First-principles data

Crystal & Symmetry & System & Functional & Remark & ΔE$_f$ [eV] \\
\hline
ScZrCoGe$_2$ & C2/m, monoclinic & Co$_\text{Sc}^{0}$, 30-atom cell, μ$_i$ = μ$_i$(pure element) & r2SCAN+rVV10 & doubtful: it includes the strain energy of another functional's geometry & 3.1 \\
Pd$_7$Ag$_5$ & Pmm2, orthorhombic & V$_\text{Pd}^{0}$ (site 3 of 5), Pd-rich environment, 36 atoms per supercell & PET-OMat-S (machine-learned potential) & - & 1.3 \\
YAgPd$_6$O$_8$ & Pm-3, cubic & V$_\text{O}^{0}$, 32-atom cell, μ$_i$ = μ$_i$(pure element) & HSE06 & doubtful: it includes the strain energy of another functional's geometry & 2.9 \\
AgBrCl & - & V$_\text{Cl}^{0}$ in a sheet, 36-atom cell, μ$_i$ = μ$_i$(pure element) & PBEsol & - & 0.8 \\
InGa2P3 & R3 & neutral In-on-Ga antisite (site 1 of 2), 24-atom cell, from the pure elements & PBEsol & - & 0.6 \\
Cr$_2$RhN & P-6m2, hexagonal & V$_\text{Cr}^{0}$, 36-atom cell, μ$_i$ = μ$_i$(pure element) & r2SCAN+rVV10 & - & 2.3 \\
Cs$_2$SnHgBr$_6$ & Fm-3m, cubic & V$_\text{Cs}^{0}$, 40-atom cell, μ$_i$ = μ$_i$(pure element) & PET-OMat-S+D3(BJ) (machine-learned potential) & - & 3.9 \\
Fe3Co4Ni5 & P-4m2 & neutral Co-on-Ni antisite (site 3 of 3), 48-atom cell, from the pure elements & MACE-MPA-0 (machine-learned potential) & - & 0.1 \\
La$_2$Ir$_2$Pt$_2$P$_3$ & I-4m2, tetragonal & V$_\text{Pt}^{0}$, 36-atom cell, μ$_i$ = μ$_i$(pure element) & r2SCAN+rVV10 & - & 1.8 \\
LaPd6In & P4/mmm & neutral Pd vacancy (next to 2 In, 2 La and 8 Pd), 32-atom cell, from the pure elements & PET-OMat-S (machine-learned potential) & - & 1.1 \\
CoPtNi6 & P-6m2 & neutral Pt-on-Ni antisite (site 2 of 2), 24-atom cell, from the pure elements & PET-OMat-S (machine-learned potential) & - & 0.0 \\
Sc$_2$FeSiSn & C2/m, monoclinic & Sn$_\text{Fe}^{0}$, 30-atom cell, μ$_i$ = μ$_i$(pure element) & SevenNet-l3i5 (machine-learned potential) & - & 1.5 \\